compound; case; method; remark; shift in activation energy due to zero-point vibrations [eV]; ν_0(300 °C) [s⁻¹]
S out-diffusion at the ferromagnetic Ni(100) surface; 1.8 S atoms/nm², from the most stable site 2.15–4.3 Å below the surface to the most stable surface site; rev-vdW-DF2; "not checked against measurements; a host atom moved far off its site; rough, as the saddle is mainly a motion of other atoms; the saddle leads to a state with a displaced host atom"; -0.02; 5.9e+12